Calculated properties

We ran r2SCAN+rVV10 shifted to the HSE06 gap on NaReCl6 in C2/m and found that its refractive index at 589 nm at 17° to the c axis is 1.67, its refractive index at 589 nm in a direction 41° from the b axis is 2.00 and its RI at 589 nm (vibration direction 37° from a) is 2.39.

When thenardite (sodium sulfate) is calculated with r2SCAN shifted to the HSE06 gap, the RI at 589 nm (along a) is 1.52, the RI at 589 nm (along b) is 1.53 and the refractive index at 589 nm for light polarized along c is 1.52. As measured, it has a refractive index of 1.477 (thenardite, at 589 nm).